Task: estimate the HSE06-D3(BJ)//r²SCAN+rVV10 result for the etch step (*O)SiF3 + HCl(g) → *OH + SiClF3(g) (HCl breaking the last Si-O back bond; once the site has reacted with 2 HF) on a-SiO2, surface OH number density = 4.1 per nm² (initial bond lengths at one Si site: Si–F 1.57, 1.57, 1.57 Å, Si–O 1.59 Å, cell area 1.45 nm²) (remark: not checked against measurements; one patch of a glass that a learned potential made; one site of one small amorphous model; the surface is metastable, as it has a lower form).
Answer: ΔE_ads before reaction (negative if bound) -0.59 eV, reaction energy ΔE = E(separated products) − E(separated reactants) 0.68 eV, energy of reaction at the most favorable site found, from isolated reactants to desorbed products 0.47 eV and reaction energy to the adsorbed products, referenced to the separated reactants, excluding desorption 0.30 eV

Q: What does DFT-r2SCAN give for wurtzite AlN co-doped with Mg (25% of cation sites) and Ta (12.5% of cation sites) ((0001)-oriented film at +1% biaxial strain, single Al30Mg12Ta6N48 special quasirandom structure) (remark: not checked against measurements)?
A: The ε⊥^S (static, E ⊥ c) is 9.05 and the static dielectric constant parallel to c at constant strain, ε∥^S is 11.62.

Q: What does RPBE//r²SCAN+rVV10 give for the etch step (*Si)2(*SiH)SiF + HF(g) + H2O(g) → (*Si)2SiF2 + *SiH2 + H2O(g) (HF breaking the Si-Si dimer bond, with H2O as the proton's relay; doped with P; P in place of a subsurface Si, two bonds from the site) on Si(100)-(2×1):H with one H per dimer atom (simulation cell of 1.18 nm²) (remark: r2SCAN+rVV10 missed its lab check on barriers; a higher saddle may lie on the way; a state is metallic, and so sensitive to the k-mesh; for very heavy doping, and the dopant's effect is uncertain by about 0.1 eV; the saddle covers only part of the step)?
A: The intrinsic activation barrier (referenced to the adsorbed reactants) is 1.48 eV, the E(TS) − E(separated reactants) is 1.17 eV and the reverse activation energy relative to the adsorbed products is 1.96 eV.

Task: estimate the rev-vdW-DF2 result for SiClI3 on Si-terminated tetragonal MoSi2(112) (remark: this method missed its lab check on binding energies; an adsorbate has partly split).
Answer: harmonic Gibbs free energy of adsorption at 10 Pa and 200 °C -0.71 eV, harmonic Gibbs free energy of adsorption at 10 Pa and 300 °C -0.46 eV and harmonic Gibbs free energy of adsorption at 10 Pa and 400 °C -0.22 eV

Task: estimate the DFT-PBEsol result for polar orthorhombic (Pca21) Hf0.5Zr0.5O2 with Y on 6.25% of the cation sites and compensating vacancies on 1.56% of the O sites ((111) film at +3% biaxial strain, one quasi-random Hf15Zr15Y2O63 cell, uniform polarization reversal through the tetragonal structure) (remark: the same calculation in r2SCAN+rVV10 missed its lab check; the tetragonal structure is distorted; real films switch at far lower fields).
Answer: intrinsic coercive field from the maximum slope of the switching path, forward 19.2 MV/cm and intrinsic coercive field from max. dE/dP along the path, backward switching 7.1 MV/cm

Task: estimate the DFT-r2SCAN result for an O atom (bonded to 2 In and 1 Ga at 1.85 to 2.08 Å) in amorphous InGaZnO4 with a low mass density of 5.24 g cm⁻³ (non-defective cell, melt-quench realization 6) (remark: such values missed their lab check; a learned potential made the glass).
Answer: ¹⁷O NMR quadrupolar coupling parameter C_Q 4.49 MHz and ηQ 0.54

Task: estimate the LAK + Landauer transport result for Zn on the Ru site at the Σ3 (112)[1-10] symmetric tilt grain boundary of CsCl-type RuAl (2.29 at/nm² of solute) (remark: the same calculation in r2SCAN missed its lab check on pure metals' clean boundaries; may not be converged).
Answer: excess specific resistance relative to the clean boundary 0.403 fΩ m², specific resistance 1.10 fΩ m², R̄ 60.0 % and area-normalised Landauer conductance, G/A 0.5457 ×10¹⁵ S/m²

Task: estimate the ωB97M-V//ωB97X-D3(BJ) result for gaseous GaEtCl2 (name: dichloro(ethyl)gallium).
Answer: vertical ionization energy 10.61 eV

Q: What does PBEsol on rescaled r²SCAN geometries give for a free-standing 0.45 nm diameter [010] nanowire of TiSi in Pnma (4 atoms per repeat, as Ti2Si2) (remark: this method missed its lab check on elements' work functions)?
A: The workfunction ϕ is 3.84 eV.

Task: estimate the ωB97X-D3(BJ) result for gaseous MoHF5 (name: pentafluorohydridomolybdenum).
Answer: Hirshfeld charge q(Mo) 1.06 e, Hirshfeld charge q(H) -0.03 e and per-atom F Hirshfeld charge -0.21 e

Q: What does DFT-r2SCAN give for a B interstitial (B_i) in 4H-SiC (4H polytype, charge state +2, C_3v symmetry)?
A: The ⟨d(B–C)⟩ over 3 C neighbors of the defect B is 1.673 Å and the total spin moment m_spin is 1 Bohr magnetons.

Q: What does B3LYP-D4/C-PCM with no outer waters give for [Zr(OH)(H2O)6]³⁺(aq) (heptacoordinate PBP geometry, S = 0)?
A: The O–H bond length for the most positively charged H is 0.974 Å, the zero point energy EZP is 420.7 kJ/mol and the number of atoms directly bonded to the zirconium atom is 7.